{"formula": "the reaction Ru(dmpd)* + O* → Ru* + CH3C(CH2)CHC(CH2)(CH3)O* on Ru(10-15)", "case": "dmpd: 2,4-dimethylpentadienyl", "xc": "rev-vdW-DF2", "remark": "a much lower path may exist; an earlier saddle may be higher", "ruthenium-carbon distance in the activated complex (bond being broken) [Å]": 2.80, "transition-state C–O distance for the bond being formed [Å]": 1.86, "imaginary frequency of the transition state (magnitude, rigid slab) [1/cm]": 383, "net QTAIM charge on the adsorbate in the transition state [e]": -0.99, "ZPE(TS) − ZPE(reactant state) [eV]": -0.03}